monoclinic Ta<sub>2</sub>YNdO<sub>8</sub> (space group P2, monoclinic); GGA-PBEsol; Nd–neighbour distance averaged over the 8 closest atoms 2.418 Å; Y–neighbour distance averaged over the 8 closest atoms 2.373 Å
M′-type TaNdO<sub>4</sub>; GGA-PBEsol; Nd–neighbour distance averaged over the 8 closest atoms 2.435 Å